DFT results

- WMoB [P4/mbm], (102) surface: r²SCAN E<sub>surf</sub> 3.35 J/m2